{"compound": "rhombohedral In2CO", "space_group": "R3m, no. 160", "system": "neutral In vacancy (next to 1 C and 3 O), 28-atom supercell, elemental reference states", "method": "vdW-DF-cx", "remark": "doubtful: it includes the strain energy of another functional's geometry", "formation energy [eV]": 2.06}
{"compound": "TiWAl4", "space_group": "Amm2", "system": "neutral Ti vacancy, 36-atom cell, from the pure elements", "method": "PET-MAD-S 1.6 (machine-learned potential)", "formation energy [eV]": 2.22}
{"compound": "Si3C", "space_group": "P3m1", "system": "neutral O interstitial, 36-atom cell, Si-rich", "method": "r2SCAN meta-GGA", "remark": "doubtful: it includes the strain energy of another functional's geometry", "formation energy [eV]": -3.14}
{"compound": "anatase-type ZrO2", "space_group": "I41/amd", "system": "neutral Zr vacancy, 30-atom cell, Zr-rich", "method": "DFT (PBEsol)", "formation energy [eV]": 17.93}
{"compound": "romarchite (SnO)", "system": "neutral O vacancy, biaxially strained by -0.75% in the (001) plane, supercell of 32 atoms, oxygen-rich", "method": "PBE+D3(BJ)", "formation energy [eV]": 3.82}
{"compound": "orthorhombic TiPN3", "space_group": "Amm2, no. 38", "system": "neutral N vacancy (next to 1 P), 30-atom supercell, elemental reference states", "method": "DFT (PBEsol)", "remark": "doubtful", "formation energy [eV]": 1.85}
{"compound": "MnP-type PtSi", "system": "neutral antisite Si on the Pt sublattice, Pt-rich case, periodic cell with 32 atoms", "method": "r2SCAN meta-GGA", "formation energy [eV]": 4.80}
{"compound": "K4Br3Cl", "space_group": "Im-3m", "system": "neutral K interstitial, 32-atom cell, from the pure elements", "method": "r2SCAN meta-GGA", "remark": "doubtful: it includes the strain energy of another functional's geometry", "formation energy [eV]": 3.47}
{"compound": "chalcopyrite AgInTe2", "system": "neutral antisite Te on the In sublattice, 32-atom supercell, elemental reference states", "method": "r²SCAN+D4", "remark": "doubtful: it includes the strain energy of another functional's geometry", "formation energy [eV]": 2.83}
{"compound": "trigonal BaCdSnH2", "space_group": "P3m1, no. 156", "system": "neutral antisite Sn on the Cd sublattice, 40-atom supercell, elemental reference states", "method": "DFT (PBEsol)", "formation energy [eV]": 0.59}
{"compound": "GeSb2Te4", "system": "neutral Te vacancy (next to 3 Ge and 3 Sb) in a sheet, 28-atom supercell, elemental reference states", "method": "MACE-MPA-0 (machine-learned potential)", "formation energy [eV]": 1.30}
{"compound": "monoclinic In3Al3As5Sb", "space_group": "Cm, no. 8", "system": "neutral Al vacancy (site 2 of 3), 36-atom supercell, elemental reference states", "method": "MACE-MPA-0 (machine-learned potential)", "formation energy [eV]": 1.86}